Computed values

We ran DFT (PBEsol) on Ni3AuSn2 (space group P63/mmc) ((0001) biaxial strain, ε = +1.5%) and found that its DOS near E_F (about ±0.4 eV) is 0.550 states/eV per atom, its energy relative to the unstrained structure is 6.315 meV/atom and its mean biaxial stress (tension positive) is 4.054 GPa.
We ran DFT-LDA on WNb3S7Te (space group Pm) (at p = 3 GPa) and found that its DOS near E_F (about ±0.4 eV) is 0.610 states/eV per atom.
We ran DFT (PBEsol) on IrCu11 (space group P-62m) (under biaxial strain of +3% in the (11-20) plane, other dimensions fixed) and found that its DOS near E_F (about ±0.4 eV) is 0.446 states/eV per atom, its energy relative to the unstrained structure is 22.25 meV/atom and its mean biaxial stress (tension positive) is 9.919 GPa.
When ordered Sc3Sn0.5Ge0.5S2 (space group C2/m) is calculated with DFT-LDA, the DOS near E_F (about ±0.4 eV) is 0.557 states/eV per atom.
Experiment gives unstrained Mn3Pt (phase not stated) an ordered moment of 3 μB (for Mn, triangular structure, neutron diffraction). We ran r2SCAN meta-GGA on Mn3Pt (space group P-4m2) ((100) biaxial strain, ε = +1.5%) and found that its DOS near E_F (about ±0.4 eV) is 0.604 states/eV per atom and its maximum local spin moment is 3.443 μ_B.
When TaTiC (space group R3m) is calculated with WC, the DOS near E_F (about ±0.4 eV) is 0.674 states/eV per atom.
We ran PBEsol+D3(BJ) on C8H6N2O2Te4 (space group P-1) (at p = 8 GPa) and found that its DOS near E_F (about ±0.4 eV) is 0.053 states/eV per atom.
We ran PBEsol+D3(BJ) on InAl2NAs2 (space group P3m1) and found that its DOS near E_F (about ±0.4 eV) is 0.137 states/eV per atom.
We ran r2SCAN meta-GGA on MnCu3Fe6Al6 (space group C2) (remark: doubtful: the cells may be in different spin or electronic states, so their differences needn't come from the stated change) and found that its DOS near E_F (about ±0.4 eV) is 0.663 states/eV per atom, its spin polarisation of the electronic states near the Fermi level is -21.21 % and its maximum local spin moment is 3.243 μ_B.
When VSe2 (space group P-3m1) (spins alternating (0001) planes) is calculated with rev-vdW-DF2, the DOS near E_F (about ±0.4 eV) is 0.667 states/eV per atom, the maximum local spin moment is 0.354 μ_B and the energy relative to the ferromagnetically initialized configuration is -1.04 meV per V atom.
We ran r2SCAN meta-GGA on SbTl3 (space group Pm-3m) and found that its DOS near E_F (about ±0.4 eV) is 0.474 states/eV per atom and its maximum zone-centre vibrational frequency of the computational cell is 72.74 1/cm.
When Ta2MoSi2C5 (space group P3m1) (P3m1 order with 0% unlike pairs) is calculated with rMS-RPBEl, the DOS near E_F (about ±0.4 eV) is 0.357 states/eV per atom.
We ran v2-sregTM on Ta2CrFe (space group Pm-3m) and found that its DOS near E_F (about ±0.4 eV) is 0.656 states/eV per atom, its spin polarisation of the electronic states near the Fermi level is 24.05 % and its maximum local spin moment is 0.962 μ_B.
We ran DFT-LDA on Sc6GeTe4S (space group C2/m) and found that its DOS near E_F (about ±0.4 eV) is 0.587 states/eV per atom.
We ran rVV10 on HfSnPt2S8 (space group P2/m) (+1% biaxial strain in the (001) plane) and found that its DOS near E_F (about ±0.4 eV) is 0.202 states/eV per atom, its energy relative to the unstrained structure is 2.047 meV/atom and its mean biaxial stress (tension positive) is 1.608 GPa.
We ran vdW-DF-cx on Y3ZnGa2 (space group I4/mmm) ((001) biaxial strain, ε = -3%) and found that its DOS near E_F (about ±0.4 eV) is 0.609 states/eV per atom.